{"compound": "Cs4TaNb3N8", "space_group": "P-4", "method": "DFT (r2SCAN)", "absorption edge at α = 10 μm⁻¹ [eV]": 2.473, "reflectivity R(λ = 589 nm) [%]": 25.48, "refractive index n (λ = 589 nm)": 3.038, "extinction coefficient at 589 nm": 0.010, "refractive index n (λ = 193 nm)": 2.075, "extinction coefficient at 193 nm": 1.101}
{"compound": "Zr3NbAl2C2", "space_group": "P3m1", "system": "-1% biaxial strain in the (0001) plane", "method": "WC", "theoretical energy gap [eV]": 0.00}
{"compound": "PdNi7Si8 (palladium nickel silicide)", "space_group": "Cm, monoclinic", "system": "-1% biaxial strain in the (010) plane", "method": "DFT (r2SCAN)", "density of states within about 0.4 eV of the Fermi energy [states/eV per atom]": 0.267, "E_strain [meV per atom]": 1.867, "average in-plane stress (tensile positive) [GPa]": -1.939}
{"compound": "HfV3O6 (hafnium vanadium oxide)", "space_group": "R-3, rhombohedral", "system": "-1.6% biaxial strain in the (0001) plane", "method": "hybrid DFT (HSE06)", "volume per atom [A^3/atom]": 11.5}
{"compound": "Ca2Ni3CuSnSi", "space_group": "P3m1, trigonal", "method": "DFT-PBEsol", "lowest optical phonon frequency at Γ (imaginary shown as negative) [cm-1]": 51.62}
{"compound": "intermetallic Sc3Cu", "space_group": "Pm-3m, cubic", "method": "optB88-vdW", "remark": "doubtful: the average over energy may be far from the value at the Fermi level itself, and can even change the other way", "density of states within about 0.2 eV of the Fermi energy [states/eV per atom]": 1.722}
{"compound": "MgIn2O4", "space_group": "Cmce", "method": "MACE-MPA-0 (machine-learned potential)", "formation energy [eV atom⁻¹]": -1.90}
{"compound": "intermetallic Mn3Al5", "space_group": "Cmmm, orthorhombic", "system": "+0.75% biaxial strain in the (001) plane", "method": "DFT-PBEsol", "longest Mn–X distance (X = first-shell neighbor) [Å]": 2.752, "(001) out-of-plane strain [%]": -0.614}
{"compound": "ZrAgZn", "space_group": "P-62m", "method": "PET-MAD-S 1.6 (machine-learned potential)", "compression modulus [GPa]": 109}
{"compound": "Hf2NbB4 (hafnium niobium boride)", "space_group": "Immm, orthorhombic", "method": "DFT (LDA)", "volume per atom [A^3/atom]": 10.8}
{"compound": "ordered Zr0.5Ti1.5Si", "space_group": "Fmm2, orthorhombic", "method": "hybrid DFT (HSE06)", "density of states within about 0.2 eV of the Fermi energy [states/eV per atom]": 0.299}
{"compound": "BaScAlO4 (barium scandium aluminum oxide)", "space_group": "Imma, orthorhombic", "method": "DFT (r2SCAN)", "formation energy [eV atom⁻¹]": -3.19}
{"compound": "KSrP", "space_group": "P4/nmm", "method": "LAK", "theoretical direct band gap [eV]": 1.821}
{"compound": "CsHgN3O6", "space_group": "R3", "system": "-1.5% biaxial strain in the (0001) plane", "method": "HSEsol", "theoretical direct band gap [eV]": 3.574}
{"compound": "intermetallic Zr3IrPdIn3", "space_group": "P-6, hexagonal", "method": "DFT (r2SCAN)", "mass per unit volume [g/cc]": 9.307, "average nearest-neighbor distance [Å]": 2.817, "a [Å]": 7.463, "cell length c [Å]": 3.391, "average Zr-site bond length (12 nearest neighbors) [Å]": 3.085}
{"compound": "C17H15NO4", "space_group": "P1, triclinic", "method": "rVV10", "remark": "doubtful", "hole conductivity effective mass (directional harmonic mean) [m_e]": 5.872}
{"compound": "intermetallic Y3Pd2Mg7", "space_group": "R-3m, rhombohedral", "method": "DFT (r2SCAN)", "mass per unit volume [g/cc]": 3.909, "average nearest-neighbor distance [Å]": 2.897, "a [Å]": 5.868, "cell length c [Å]": 27.77, "average distance from the Mg site to its first coordination shell [Å]": 2.904}
{"compound": "In2GaP3 (indium gallium phosphide)", "space_group": "Immm, orthorhombic", "system": "on the lattice of In2GaAs3", "method": "DFT (r2SCAN)", "density of states within about 0.2 eV of the Fermi energy [states/eV per atom]": 0.592}
{"compound": "FePd3Au", "space_group": "Cmcm", "system": "on the lattice of FePd3Cu", "method": "r²SCAN+rVV10", "density of states within about 0.2 eV of the Fermi energy [states/eV per atom]": 0.463, "spin polarization around the Fermi energy [%]": -42.52, "maximum local spin moment [Bohr magnetons]": 3.478}
{"compound": "intermetallic Ta3W3Mo2", "space_group": "Immm, orthorhombic", "method": "r²SCAN+rVV10", "remark": "doubtful: it includes the strain energy of another functional's geometry", "formation energy [eV atom⁻¹]": -0.12}
{"compound": "Sn7C3", "space_group": "Cm", "method": "PET-OMAD-S (machine-learned potential)", "Voigt–Reuss–Hill shear modulus [GPa]": 11.06, "modulus of elasticity (Hill average) [GPa]": 30.71, "Poisson's ratio (Voigt–Reuss–Hill average)": 0.389, "polycrystalline longitudinal sound velocity [km/s]": 3.155, "speed of sound (shear waves, polycrystal) [km/s]": 1.345, "elastic-constant Debye temperature T_D [K]": 157.9}
{"compound": "MgBe3Se4 (magnesium beryllium selenide)", "space_group": "P-43m, cubic", "method": "DFT-PBEsol", "volume per atom [A^3/atom]": 19.1}
{"compound": "Y2CrPt3Si4", "space_group": "P-4m2", "method": "r²SCAN+rVV10", "net magnetic moment μ [μB/atom]": 0.27}
{"compound": "MgMnSe2 (magnesium manganese selenide)", "space_group": "P-4m2, tetragonal", "system": "at 1.5 GPa", "method": "DFT-PBEsol", "net magnetic moment μ [μB/atom]": 1.25}